Calculated properties

When MgCd2F6 (space group P-31m) is calculated with DFT (r2SCAN), the volume is 13.1 Å³/atom.
When monoclinic TlFeSe₂ (thallium iron selenide) (space group No. 12) (-1% uniaxial strain along [010]) is calculated with DFT-PBEsol (remark: not the ground state; doubtful), the density of states within about 0.2 eV of the Fermi level is 0.614 states/eV per atom, the energy relative to the unstrained cell is 0.737 meV/atom and the uniaxial stress, positive in tension is -1.003 GPa.
We ran TASK on trigonal MgCd₃Zn₂Te₆ (magnesium cadmium zinc telluride) (space group No. 156) and found that its hole mass (harmonic mean over directions) is 0.396 m_e.
We ran PET-MAD-S 1.6 (machine-learned potential) on orthorhombic LuGe₃ (lutetium germanide) (space group No. 63) (on the lattice of TiGe3) and found that its bulk modulus is 160 GPa.